DFT results

amorphous Ga-Zn oxide (Ga:Zn = 1:2), Zn atom (neighbours O at 1.93, 1.96 and 2.03 Å; H at 1.60 Å; nearest metal Zn at 2.91 Å; 1.6 Å from the defect) at an O vacancy holding two H (charge 0; as two H on metals; the missing O was bonded to 4 Zn; nearest metals Zn at 1.6 Å, Zn at 1.8 Å, Zn at 2.3 Å, Zn at 2.6 Å and Zn at 3.4 Å); r2SCAN ΔSCF (remark: not checked against measurements; a learned potential made the glass); ΔE_B(Zn 2p) with respect to the pristine-film Zn average 0.17 eV
amorphous In-Zn oxide (In:Zn = 1:3), Zn atom (with a share of the trapped electrons; neighbours O at 1.88, 1.91 and 1.94 Å; nearest metal Zn at 2.80 Å; 2.42 Å from the defect) at an O vacancy (charge 0; the missing O was bonded to 2 In and 2 Zn; nearest metals Zn at 1.8 Å, In at 2.2 Å, In at 2.2 Å, Zn at 2.4 Å and Zn at 3.1 Å); r2SCAN ΔSCF (remark: not checked against measurements; a learned potential made the glass; it may ionize in a larger cell); ΔE_B(Zn 2p) with respect to the pristine-film Zn average 0.44 eV
amorphous In-Ga-Zn-O (In:Ga:Zn = 1:3:6), Zn atom (neighbours O at 1.90, 1.91, 1.92 and 2.33 Å; nearest metal Zn at 2.76 Å; 2.14 Å from the defect) at an O vacancy (charge +2; the missing O was bonded to 1 Ga and 3 Zn; nearest metals Zn at 2.0 Å, Zn at 2.1 Å, Zn at 2.1 Å, Ga at 2.5 Å and Zn at 3.2 Å); LAK ΔSCF on r2SCAN geometries (remark: not checked against measurements; a learned potential made the glass; without the cell's charged background, about 0.2 eV higher per unit of positive charge); ΔE_B(Zn 2p) with respect to the pristine-film Zn average 0.08 eV
amorphous In-Ga-Zn oxide (In:Ga:Zn = 1:1:4), Zn atom (with a share of the trapped electrons; neighbours O at 2.01, 2.02 and 2.03 Å; nearest metal Zn at 2.59 Å; 4.01 Å from the defect) at interstitial H (charge -1; as a hydroxyl; nearest metals Zn at 2.3 Å, Zn at 2.5 Å, Zn at 2.5 Å, Zn at 2.6 Å and Ga at 2.9 Å); r2SCAN ΔSCF (remark: not checked against measurements; a learned potential made the glass; it may ionize in a larger cell; metals trap two of the electrons, and in HSE06 such forms are almost never as stable as charge +1; includes a lasting rearrangement of the glass; without the cell's charged background, about 0.2 eV higher per unit of positive charge); ΔE_B(Zn 2p) with respect to the pristine-film Zn average -0.10 eV
In-Zn-O in the amorphous phase (In:Zn at. ratio 1:2), Zn atom (neighbours O at 1.97, 1.98, 1.98 and 2.01 Å; nearest metal Zn at 2.90 Å; 3.42 Å from the defect) at interstitial H (charge +1; as a hydroxyl; nearest metals Zn at 2.3 Å, In at 2.5 Å, In at 2.6 Å, In at 2.8 Å and In at 2.9 Å); HSE06 ΔSCF on r2SCAN geometries (remark: not checked against measurements; a learned potential made the glass; without the cell's charged background, about 0.2 eV higher per unit of positive charge); ΔE_B(Zn 2p) with respect to the pristine-film Zn average 0.09 eV
amorphous Ga-Zn oxide (Ga:Zn = 5:1), Zn atom (with a share of the trapped electrons; neighbours O at 1.94, 2.05 and 2.31 Å; nearest metal Ga at 2.49 Å; 3.03 Å from the defect) at interstitial H (charge -1; as a hydroxyl; nearest metals Ga at 2.4 Å, Ga at 2.5 Å, Ga at 2.5 Å, Ga at 2.6 Å and Zn at 2.6 Å); HSE06 ΔSCF on r2SCAN geometries (remark: not checked against measurements; a learned potential made the glass; metals trap two of the electrons; includes a lasting rearrangement of the glass; without the cell's charged background, about 0.2 eV higher per unit of positive charge); ΔE_B(Zn 2p) with respect to the pristine-film Zn average -0.09 eV
zinc-blende GaAs, silicon–zinc complex (SiGa–ZnGa), charge 0, atom: Zn with 4 As at 2.43 to 2.48 Å, part of the defect; PBEsol ΔSCF on r2SCAN geometries (remark: such values missed their lab check, which had only other elements; one k-point can split like atoms by about 0.3 eV); Zn 2p core-level binding energy shift relative to substitutional Zn on the Ga site in charge state -1 0.27 eV
amorphous Ga-Zn oxide (Ga:Zn = 1:1), Zn atom (neighbours O at 1.88, 1.95, 2.03 and 2.10 Å; nearest metal Zn at 2.88 Å), defect-free, quenched sample 8; r2SCAN ΔSCF (remark: not checked against measurements; a learned potential made the glass); ΔE_B(Zn 2p) with respect to the pristine-film Zn average -0.04 eV
zinc-blende ZnS in F-43m, sulfur divacancy (VS–VS), charge 0, atom: Zn with 2 S at 2.41 to 2.47 Å and 2 Zn at 2.64 to 2.86 Å, part of the defect; HSE06 ΔSCF on r2SCAN geometries (remark: such values missed their lab check, which had only other elements); Zn 2p core-electron binding energy shift (ΔCEBE) relative to the pristine lattice 0.36 eV
In-Zn-O in the amorphous phase (In:Zn at. ratio 1:5), Zn atom (neighbours O at 1.91, 1.97, 2.00 and 2.04 Å; nearest metal Zn at 2.66 Å), undefected host, quenched structure no. 4; LAK ΔSCF on r2SCAN geometries (remark: not checked against measurements; a learned potential made the glass); ΔE_B(Zn 2p) with respect to the pristine-film Zn average -0.11 eV
amorphous InGaZnO4 generated with a cooling rate of 3 K/ps, Zn atom (neighbours O at 1.91, 1.97 and 2.05 Å; H at 1.87 Å; nearest metal Zn at 3.12 Å; 1.87 Å from the defect) at an O vacancy holding one H (charge +1; as H on metal; the missing O was bonded to 2 In and 2 Zn; nearest metals Zn at 1.9 Å, In at 2.0 Å, Zn at 2.3 Å, In at 2.4 Å and Ga at 3.4 Å); LAK ΔSCF on r2SCAN geometries (remark: not checked against measurements; a learned potential made the glass; without the cell's charged background, about 0.2 eV higher per unit of positive charge); ΔE_B(Zn 2p) with respect to the pristine-film Zn average 0.34 eV
amorphous In-Ga-Zn-O (In:Ga:Zn = 1:3:2), Zn atom (neighbours O at 1.97, 1.98 and 1.99 Å; H at 1.68 Å; nearest metal Ga at 2.89 Å; 1.68 Å from the defect) at interstitial H (charge -1; as H on metal; nearest metals Zn at 1.7 Å, Zn at 1.7 Å, Ga at 2.6 Å, Ga at 3.0 Å and Zn at 3.6 Å); LAK ΔSCF on r2SCAN geometries (remark: not checked against measurements; a learned potential made the glass; usually not the lowest form at this charge; without the cell's charged background, about 0.2 eV higher per unit of positive charge); ΔE_B(Zn 2p) with respect to the pristine-film Zn average 0.02 eV